ordered Cs0.5K0.5MgSb0.75As0.25 (I4mm) | r2SCAN+SOC | average electron effective mass: 0.19 m₀
ordered Ga0.25Al0.75Sb0.25As0.75 (Pmm2) | r²SCAN | average electron effective mass: 0.20 m₀
MgCdHgTe3 (Cm) | r²SCAN | average electron effective mass: 0.10 m₀
ordered CdS0.8Se0.2 (I-4) | DFT-LDA | average electron effective mass: 0.08 m₀
Hf2ZrSnS8 (C2/m) | r2SCAN+rVV10 (remark: doubtful: the gap is so narrow that the bands may be inverted) | average electron effective mass: 0.23 m₀
Ba2Te2SeS (P1) | r²SCAN (remark: doubtful: the k-mesh, or the interpolation on it, may be too coarse) | average electron effective mass: 0.13 m₀
LaBr2I (R-3m) | DFT-LDA (remark: doubtful) | average electron effective mass: 3.54 m₀
ordered LiMg0.25Zn0.75As (P-43m) | SCAN | average electron effective mass: 0.10 m₀
ordered Na3InAs1.5P0.5 (Cm) | AM05 | average electron effective mass: 0.08 m₀
InBiCl6 (P312) | BEEF-vdW | average electron effective mass: 0.97 m₀
PbFCl-type lanthanum fluoride selenide (P4/nmm) | r²SCAN | average electron effective mass: 0.47 m₀
LiZnSbO4 (I-4) | GGA-PBEsol | average electron effective mass: 0.39 m₀
ordered CsCaAs0.5Sb0.5 (P4mm) | mBEEF | average electron effective mass: 0.27 m₀
CaCdO2 (R-3m) | vdW-DF-cx | average electron effective mass: 0.28 m₀
Ba3SrC8 (C2) | GGA-PBEsol | average electron effective mass: 0.55 m₀
PbSb2O6 (lead metaantimonate) (C2/m) | vdW-DF2 | average electron effective mass: 0.52 m₀